Computed values

formula & symmetry & case & method & remark & result \\
\hline
InAlSeS$_{2}$ & P6$_{1}$ & - & r²SCAN+rVV10 & - & ΔH$_{f}$ -0.96 eV atom⁻¹ \\
Rb$_{2}$AlF$_{5}$ & P4/mmm & - & the Bethe-Salpeter equation for an X-ray absorption spectrum (on r²SCAN's bands) & at one of F's 2 sites & BSE absorption cross-section at the first F K-edge peak 1.69 Mb \\
Zr₃PbN & Cmcm, no. 63 & (011) surface plane & r²SCAN & - & WF 3.54 eV \\
Sc$_{3}$CoSi$_{3}$ & C2/m & - & r²SCAN & - & width of the photon-energy range with indefinite permittivity 0.00 eV; chroma C* 1; lightness index L* 72; a* 0.00; b* value -1; minimum plasma frequency over polarization directions 1.19 eV \\
Hf$_{3}$Al$_{2}$ (310) surface & P4$_{2}$/mnm & - & r²SCAN & - & WF 3.96 eV \\
Sr$_{2}$Bi$_{2}$O$_{2}$S$_{3}$ & C2/m & - & r²SCAN+rVV10 & - & ΔH$_{f}$ -1.75 eV atom⁻¹ \\
monoclinic HfMo$_{2}$O$_{8}$ & C2/c & - & HSE06 & - & calculated band gap E$_{g}$ 4.44 eV \\
Ni$_{3}$Te$_{2}$ & P2$_{1}$/m & - & r²SCAN+rVV10, for the best-conducting or the mean polarisation & above a zero of ε1 at 2.59 eV that is too damped to count & lowest plasmon resonance energy (max-conductivity or avg. polarization) 17.45 eV \\
ZrGe$_{2}$O$_{6}$ & P$\bar{3}$1m & temperature: 300 & HSE06 & - & κ$_{L}$,c (300 K, BTE, HSE06) 15.54 W/m·K \\
BaY$_{2}$MgO$_{5}$ (100) surface & Pnma & - & r²SCAN & - & ionisation energy 4.76 eV \\
ZnCoTe3O8 & C2 & - & r²SCAN+U & - & ρ 5.51 g cm⁻³; energy above the convex hull of competing phases 0 meV per atom \\
alpha-SnO & P4/nmm & temperature: 300 & HSE06+D3 & without scattering by electrons & κ$_{L}$ along the highest-κ$_{L}$ direction (BTE, HSE06, 300 K) 11.76 W/m·K; directionally averaged lattice thermal conductivity κ$_{L}$ of the isotopically pure crystal at 300 K from the HSE06 phonon BTE 9.58 W/m·K; BTE-calculated a-axis lattice thermal conductivity κ$_{L}$ at T = 300 K at the HSE06 level 11.76 W/m·K; lattice contribution to the thermal conductivity along b at 300 K (Boltzmann transport, HSE06 hybrid functional) 11.76 W/m·K; κ$_{L}$,c (300 K, BTE, HSE06) 4.85 W/m·K \\